Calculated properties

Calculations on perfect face-centred cubic Cu (T = 0 K, pulled ⊥ (553), fixed transverse lattice, no shear, minimal cell (no slip possible), σ > 0 in tension) with RPBE yield a normal component of stress at 18% extension of 17.5 GPa, a normal component of stress at 21% extension of 17.9 GPa, a normal component of stress at 24% extension of 18.0 GPa, a normal component of stress at 24.75% extension of 17.9 GPa, a normal component of stress at 25.5% extension of 17.9 GPa and a normal component of stress at 27% extension of 17.7 GPa. With r²SCAN, we obtain for perfect face-centred cubic Ir (T = 0 K, pulled ⊥ (210), fixed transverse lattice, no shear, minimal cell (no slip possible), σ > 0 in tension) a normal component of stress at 0% extension of -0.1 GPa, a normal component of stress at 3% extension of 17.6 GPa, a normal component of stress at 6% extension of 30.7 GPa, a normal component of stress at 9% extension of 39.9 GPa, a normal component of stress at 12% extension of 45.4 GPa and a normal component of stress at 15% extension of 47.8 GPa.